1. V_GaH_2 complex near the Al$_2$O$_3$/GaN(0001) interface, Al$_2$O$_3$/GaN interface 1, gallium-polar (0001) orientation of the GaN, 3.4 Å into the GaN: HISS (remark: one site in one model; the defect moves or rebonds away from this site; includes a wider rearrangement of the stack; an unsure charge correction; not checked against measurements) energy gained on binding 2 isolated hydrogen atoms, Fermi level at the VBM of GaN 8.86 eV
2. Ga vacancy with added 2 H near the interface of Al2O3 on As-terminated In0.5Ga0.5As(001), depth 5.4 Å in the In$_{0.5}$Ga$_{0.5}$As, upper As-terminated (001) face against Al$_2$O$_3$, interface 1: HISS (remark: one site in one model; the defect moves or rebonds away from this site; not checked against measurements) energy released on binding 2 free H atoms at constant charge +1 4.74 eV, energy released on binding 2 free H atoms at constant charge 0 5.66 eV, energy gained on binding 2 isolated hydrogen atoms, Fermi level at the VBM of In$_{0.5}$Ga$_{0.5}$As 4.62 eV, E$_b$ relative to 2 isolated H atoms (E$_b$ > 0 if bound), E$_F$ at midgap of In$_{0.5}$Ga$_{0.5}$As 5.29 eV